Computed values

According to DFT-HSE06, rhombohedral BiB2O3F3 (space group R3) has a formation energy of -2.4 eV/atom.
According to DFT-r2SCAN, Zr6RuZn2 (space group P-62m) has a volume of 20 Å³/atom.